* a free-standing (112) film of 8 cation layers cut from tetragonal (P42/nmc) Hf0.5Zr0.5O2, indexed on a 3.6 × 3.6 × 5.2 Å cell, Hf and Zr in alternate planes, with 1 HCl taken up on each face per 37 Å² cell: LDA on r²SCAN+rVV10 geometries (remark: not checked against measurements; it may have no barrier to the lower form; only metastable) surface energy per unit area (mean of both faces, relative to the crystal and free HCl at 0 K) 0.70 J m-2, energy measured from the monoclinic (P21/c) bulk and a reservoir of free HCl at 0 K 285.4 meV per cation
* unsupported (111) nanosheet comprising 5 cationic layers of orthorhombic Pbcn-HfO2, H2O adsorbed on both surfaces at 2 per 48 Å² each, indexed to lattice parameters 4.9, 5.7 and 5.2 Å: r²SCAN on r²SCAN+rVV10 geometries (remark: the same calculation in r2SCAN+rVV10 missed its lab check; it may have no barrier to the lower form; only metastable) surface energy per unit area (mean of both faces, relative to the crystal and free H2O at 0 K) 0.25 J m-2